Simulation summary

r²SCAN+U predicts that monazite CrLaO4 has an elastic constant (C11) of 238 GPa, an elastic constant (C12) of 59.5 GPa, an elastic constant (C13) of 63.9 GPa, an elastic constant (C22) of 182 GPa, an elastic constant (C23) of 67.9 GPa and an elastic constant (C33) of 162 GPa.
DFT (r2SCAN) predicts that Ca2MgP3Pt7 (No. 119) has an elastic constant (C11) of 238 GPa, an elastic constant (C12) of 118 GPa, an elastic constant (C13) of 124 GPa, an elastic constant (C33) of 241 GPa, an elastic constant (C44) of 54.6 GPa and an elastic constant (C66) of 62.5 GPa.
DFT (r2SCAN) gives Cd2CuO8P2 (No. 2) an elastic constant (C45) of -5.3 GPa, an elastic constant (C46) of -0.1 GPa and an elastic constant (C56) of -7.9 GPa.
DFT (r2SCAN) predicts that Ti8C4Bi (C2/m) has an elastic constant (C11) of 267 GPa, an elastic constant (C12) of 77.5 GPa, an elastic constant (C13) of 96.0 GPa, an elastic constant (C22) of 335 GPa, an elastic constant (C23) of 75.2 GPa and an elastic constant (C33) of 265 GPa.
DFT (r2SCAN) gives Ca3RhSr (No. 6) an elastic constant (C11) of 32.9 GPa, an elastic constant (C12) of 15.9 GPa, an elastic constant (C13) of 12.5 GPa, an elastic constant (C22) of 44.3 GPa, an elastic constant (C23) of 18.2 GPa and an elastic constant (C33) of 29.1 GPa.
DFT (r2SCAN) gives CSi3 (No. 115) an elastic constant (C11) of 241 GPa, an elastic constant (C12) of 58.7 GPa, an elastic constant (C13) of 82.1 GPa, an elastic constant (C33) of 261 GPa, an elastic constant (C44) of 126 GPa and an elastic constant (C66) of 74.5 GPa.
DFT (r2SCAN) gives BiCuYb (No. 194) an elastic constant (C11) of 117 GPa, an elastic constant (C12) of 61.0 GPa, an elastic constant (C13) of 31.6 GPa, an elastic constant (C33) of 54.3 GPa and an elastic constant (C44) of 32.9 GPa.
r²SCAN+rVV10 predicts that P4S13V2 (No. 2) has an elastic constant (C24) of -9.6 GPa, an elastic constant (C25) of 0.8 GPa, an elastic constant (C26) of 6.6 GPa, an elastic constant (C34) of -1.4 GPa, an elastic constant (C35) of 8.3 GPa and an elastic constant (C36) of -4.9 GPa.